Computed values

| formula | space group | case | theory | remark | result |
|---|---|---|---|---|---|
| cubic ScAl | Pm$\bar{3}$m, no. 221 | vacancy–oxygen complex (V$_{\mathrm{Al}}$–O$_{\mathrm{i}}$) | RPBE | not checked against measurements | relative formation energy of O (most stable site = 0) under extreme Sc-rich conditions, at which a native defect forms at no energy cost 0.00 eV; relative formation energy of O (most stable site = 0) under extreme Al-rich conditions, at which a native defect forms at no energy cost 0.67 eV; formation energy above that of the most favorable O site, for chemical potentials at the middle of their allowed range 0.25 eV |
| Al3V | I4/mmm | interstitial O next to a vacancy of Al, vacancy on the 4d Al site, D022 structure | RPBE | not checked against measurements; it's magnetic in only some functionals | relative formation energy of O (most stable site = 0) under extreme Al-rich conditions, at which a native defect forms at no energy cost 2.88 eV; relative formation energy of O (most stable site = 0) under extreme V-rich conditions, at which a native defect forms at no energy cost 0.55 eV; formation energy above that of the most favorable O site, for chemical potentials at the middle of their allowed range 1.49 eV |